{"compound": "ScYSi(001) slab", "space_group": "I4/mmm, tetragonal", "system": "thickness t = 7.6 Å", "method": "PET-OMat-S (machine-learned potential)", "surface energy γ [J m-2]": 0.73}
{"compound": "AlPtMg₂", "space_group": "P6₃/mmc, hexagonal", "method": "r2SCAN", "formation energy per atom [eV per atom]": -0.77}
{"compound": "In₂SrI₄", "space_group": "C2/m, monoclinic", "method": "HSE06", "lattice parameter a [Å]": 15.98, "b-axis lattice constant [Å]": 4.803, "c-axis lattice parameter [Å]": 10.47, "volumetric mass density [g/cm^3]": 4.226, "avg. NN distance r_NN [Å]": 3.285, "β (conventional cell) [°]": 126.2}
{"compound": "SnIrLu(101̄0) slab", "space_group": "P6̄2m, hexagonal", "system": "thickness t = 12.9 Å", "method": "HSE12", "remark": "doubtful", "density of states N(E) averaged over approximately E_F ± 0.2 eV [states/eV per atom]": 0.436}